Calculated properties

r²SCAN run on rhombohedral CsRbS (R3̄m) finished: lowest ω_opt(Γ) (< 0 if imaginary) = 40.83 1/cm, lattice thermal conductivity (κxx + κyy + κzz)/3 at room temperature = 1.254 W/mK, phonon thermal conductivity perpendicular to the c-axis at room temperature = 1.261 W/mK, lattice thermal conductivity parallel to c (300 K) = 1.239 W/mK, isotopically pure lattice thermal conductivity κ_pure at room temperature, averaged over x, y and z = 1.255 W/mK
PBEsol+DMFT run on CrMn2Ga (Fm-3m), +2.4% biaxial strain in the (001) plane finished: theoretical Eg = 0.00 eV